Computed values

Formula	Case	Method	Remark	Mean net Bader charge on the cations of cation layer 1 [e]	Mean net Bader charge on the cations of cation layer 2 [e]	Mean net Bader charge on the cations of cation layer 3 [e]	Mean net Bader charge on the cations of cation layer 4 [e]	Mean net Bader charge on the cations of cation layer 5 [e]	Mean net Bader charge on the cations of cation layer 6 [e]
MFM capacitor at 0 V (ferroelectric: tetragonal P4mm PbTiO$_{3}$ (001), both electrodes: Pt (001))	17 cation planes thick, ending in PbO, fcc Pt strained to fit the film, abrupt single-domain model, with Sr in place of all the outermost cations at its top interface, polarized toward the top interface, planes counted from the interface that the polarization points away from	r2SCAN+rVV10	not checked against measurements	1.40	2.30	1.44	2.31	1.44	2.31
a shorted capacitor of wurtzite Al0.67Sc0.33N (0001) between Al(111) electrodes	8 cation planes thick, ordered alloy with zigzag chains of the rarer cation, fcc Al strained to fit the film, abrupt single-domain model, with 1/3 O added for each outermost cation at its top interface, polarized toward the top interface, planes counted from the interface that the polarization points away from	r2SCAN+rVV10	not checked against measurements; an electrode reconstructed	2.22	2.23	2.22	2.23	2.23	2.23